Simulation summary

Q: What does LDA give for the TiAuAl (11-20) surface in P6_3/mmc (8.8 Å film)?
A: The WF is 4.81 eV.

Q: What does PBEsol give for the ordered InP0.5Sb0.5 (010) surface in P2_1/m (8.3 Å film) (remark: doubtful)?
A: The WF is 4.44 eV.

Q: What does r2SCAN give for the (101) surface of Ir8Pt in I4/mmm (10.4 Å film)?
A: The WF is 5.28 eV.

Task: estimate the TASK result for the Ba6Sr8Ca (0001) surface in R-3 (8.5 Å film).
Answer: WF 2.46 eV

Q: What does MGGAC give for the (100) surface of NiTi in P21/m (11.3 Å film)?
A: The WF is 3.18 eV.

Task: estimate the PBEsol result for the (100) surface of Zr2AuAl2 in P4/mbm (13.1 Å film).
Answer: WF 3.83 eV

Q: What does GAM give for the ordered Sn0.25Ge0.75 (11-20) surface in R-3 (15.5 Å film)?
A: The WF is 4.35 eV.

Task: estimate the HSE06 result for the Nb5Pd4Au (110) surface in P4/mmm (7.9 Å film).
Answer: WF 4.15 eV